Computed values

- Zr3GaC in Pm-3m: PBEsol computed bandgap energy 0.0 eV
- AgInAl5 in P4/mmm: HISS+SOC computed bandgap energy 0.0 eV
- MgTi2O4 in Fd-3m, +1.2% uniaxial strain along [111]: GFN1-xTB (tight binding) computed bandgap energy 0.0 eV
- LiSr2AgP2 in P-6m2: PBEsol computed bandgap energy 0.6 eV